A (110)-oriented surface of Fe2Pd3Au [P4/mmm] (3.9 Å film) was studied in DFT-LDA (remark: doubtful: it includes the strain energy of another functional's geometry), where its specific surface energy equals 2.3 J/m².

A (11-20)-oriented surface of MgSc2Pd4Sn [R-3m] (6.8 Å film) was studied in r²SCAN, where its specific surface energy equals 1.2 J/m².